Simulation summary

1. Co4Ni7Rh in P-1: r²SCAN mean Bader basin volume (Co) 10.5 Å³, mean Bader basin volume (Ni) 10.7 Å³, mean Bader basin volume (Rh) 14.2 Å³
2. TaVMo6 in P4/mmm: r²SCAN nearest neighbours (Mo–Mo) 2.71 Å, nearest neighbours (V–Mo) 2.71 Å, nearest neighbours (Ta–Mo) 2.74 Å
3. Zr2Cu2Zn in P4/mbm: r²SCAN mean interband ε2 from 800 to 2500 nm 34
4. MoFeIr2 in I4/mmm: r²SCAN electrons per atom (filled shells, Mo 4d) 5.2, band centre from the Fermi level (filled shells, Mo 4d) -3.32 eV, electrons per atom (filled shells, Fe 3d) 6.6, band centre from the Fermi level (filled shells, Fe 3d) -3.07 eV, electrons per atom (filled shells, Ir 5d) 7.9, band centre from the Fermi level (filled shells, Ir 5d) -3.48 eV